We ran r2SCAN on zinc-blende germanium carbide (space group #216) and found that its calculated least direct gap is 3.68 eV.

We ran HSE06 on BiScO4 (space group #65) and found that its calculated band gap is 1.77 eV.

We ran HSE06 on YRhO3 (space group #62) and found that its calculated band gap is 2.63 eV.

When OsAl15Bi8As8 (space group C2) is calculated with r2SCAN+rVV10 (remark: the magnetic order is undecided), the magnetic moment is 0.03 μB per atom.

When interstitial Cl in SrGd2O4 (space group Pnma) is calculated with r2SCAN (remark: with one O atom pushed out of its site, with the framework broken), the binding energy of one added Cl atom is -1.62 eV.

We ran r2SCAN+U on orthorhombic Y2Mo3O12 (space group Pbcn) and found that its bulk modulus is 32 GPa.

When the (110) surface of Ni27GaSi26 (space group Pm-3m) (no spin) is calculated with r2SCAN, the surface energy is 0.55 J/m².

We ran HSE06 on monoclinic calcium gallate and found that its magnetic moment is 0.00 μB per atom.